Simulation summary

nitrided 4H-SiC/SiO<sub>2</sub> stack with (0001) and (000-1) interfaces, O vacancy (charge +2; 1.5 Å into the amorphous SiO2 from the interface at the C face (000-1) of 4H-SiC; nearest its centre are O at 1.8 Å, Si at 2.2 Å and Si at 2.2 Å) in a stack
functional: PBEsol on HSE06 geometries
remark: atoms' shifts narrowly missed their lab check; one small model of the interface
defect-induced initial-state Si 2p core-level shift for one atom 3.4 Å from the defect center: 1.22 eV
defect-induced initial-state Si 2p core-level shift for one atom 3.7 Å from the defect center: 0.95 eV
defect-induced initial-state N 1s core-level shift for one atom 4.0 Å from the defect center: 0.81 eV
defect-induced initial-state O 1s core-level shift for one atom 4.0 Å from the defect center: 1.05 eV
defect-induced initial-state O 1s core-level shift for one atom 4.1 Å from the defect center: 1.31 eV